Computed values

S at the Σ7 (0001) twist boundary in hexagonal close-packed Ru, 1 solute atom per 1.33 nm² by RPBE (remark: the same calculation in r2SCAN missed its lab check) → E<sub>seg</sub> at the most favorable segregation site, relative to a substitutional site in bulk Ru (negative if bound) -1.36 eV